When the etch step (*O)3SiCl + HF(g) + HF(g) → (*O)2SiClF + *OH + HF(g) (HF breaking the Si-O back bond, with a second HF as the proton's relay) on Cl-terminated α-cristobalite SiO2(101) (4.9 Cl nm⁻²) (simulation box with 1.63 nm² in-plane area) is calculated with HSE06-D3(BJ)//r2SCAN+rVV10 (remark: r2SCAN+rVV10 missed its lab check on barriers), the Ea (from the adsorbed state) is 1.02 eV, the transition-state energy relative to the separated reactants is 0.50 eV and the reverse activation energy from an intermediate is 0.13 eV.